With MACE-MPA-0 (machine-learned potential), we obtain for AlGa3P3As (Cm) (+3% [010] uniaxial strain) a strain-induced change in total energy of 6.486 meV/atom and a uniaxial stress (+ tensile, − compressive) of 3.180 GPa.
Calculations on 1T-hafnium disulfide (P-3m1) (+1% biaxial strain parallel to (0001)) with PBE+D3(BJ) yield a strain-induced change in total energy of 1.787 meV/atom and an avg. in-plane stress (+ = tension) of 1.635 GPa.
Calculations on ordered Hg0.5Zn0.5S (P3m1) (-2% biaxial strain parallel to (0001)) with DFT-LDA yield a strain-induced change in total energy of 6.323 meV/atom and an avg. in-plane stress (+ = tension) of -2.296 GPa.
With r²SCAN, we obtain for gallium nitride (+3.6% biaxial strain in (11-20), no Poisson relaxation) a strain-induced change in total energy of 39.42 meV/atom and an avg. in-plane stress (+ = tension) of 14.64 GPa.